AgLiCuS2 in I-4m2 / DFT (LDA) / atomic volume 15.1 Å^3/atom